Simulation summary

According to an optimally tuned hybrid (PBE-based), M-YNbO4 has a tuned short-range Hartree–Fock exchange fraction of 23.8 % and a Wannier spread Ω of the orbital used for tuning of 1.10 Å².

According to r2SCAN meta-GGA, MgFeO4 (P2/c) has a magnetic moment of 0.00 μB/atom.

At the r2SCAN meta-GGA level, Y8P3S4 (R-3m) shows a theoretical density of 4.48 g/cc, a decomposition energy (negative if stable) of 16 meV per atom, a cohesive energy (E_coh) of 5.67 eV per atom and a total DOS at the Fermi energy of 0.37 per eV per atom.

According to Boltzmann equation in r2SCAN+rVV10, with Zn's mass set to 112.4, tetragonal Hg1 Mg2 Se4 Zn1 (#121) (temperature: 300, mass of: Zn, mass: 112.4) has a relative coherence contribution to the lattice thermal conductivity at 300 K (BTE, r2SCAN, one element's mass changed) of 4.30 %, a r2SCAN BTE 4ph share of heat-carrying phonon scattering at T = 300 K with mass substitution on one element of 23.7 %, a Λ50 at 300 K (phonon BTE, r2SCAN, mass of one element changed) of 41.2 nm, a κph,a (300 K, r2SCAN BTE, modified mass for one atomic species) of 2.58 W/m-K, a r2SCAN lattice thermal conductivity κ_lat in the b direction at 300 K from the Boltzmann transport equation with one element's mass altered of 2.58 W/m-K and a κph ∥ c (300 K, phonon BTE, DFT-r2SCAN, modified mass for one element) of 1.75 W/m-K.